Computed values

| crystal | space group | functional | formation energy [eV per atom] |
|---|---|---|---|
| ZrTaNi4Te6 | Pm, monoclinic | r²SCAN+rVV10 | -0.48 |
| CsMoTeO6 | P312, trigonal | SOGGA | -1.65 |